Computed values

a-SiO2 with a surface OH coverage of 4.1 per nm², reaction O-[C5H13O2Si]* + Ru(EtCp)2 → O-Ru(EtCp)* + [C5H13O2Si]EtCp (Ru(EtCp)2 = bis(ethylcyclopentadienyl)ruthenium) at a full inhibitor layer of trimethoxy(propyl)silane (bound by Si(nPr)(OMe)3 + H* → SiC5H13O2* + CH4O; 2.8 per nm²), less one molecule per cell,, 1.45 nm² cell, gas at 10 Pa | transition-state theory on r2SCAN+rVV10 (remark: not checked against measurements; from a constrained structure, not a true saddle; one patch of a glass that a learned potential made; the final products' energy is unknown; the slab has a lower form; with estimated vibrations) | common logarithm of the net per-site reaction rate in s⁻¹ at 150 °C, competition from other reactions ignored -56.7 | common logarithm of the net per-site reaction rate in s⁻¹ at 250 °C, competition from other reactions ignored -46.5 | common logarithm of the net per-site reaction rate in s⁻¹ at 350 °C, competition from other reactions ignored -39.6